First-principles data

r²SCAN gives interstitial molecular O₂ in low-density amorphous InGaZnO₄ (ρ = 5.24 g/cm³) (charge state 0, S = 1 O₂ molecule, metal coordination number 0 for both O atoms) (remark: a learned potential made the glass) an O–O bond length of 1.205 Å, a highest harmonic frequency from a partial Hessian of the defect atoms only of 1611 cm⁻¹ and a mean Bader charge on those oxygen atoms of -0.01 e.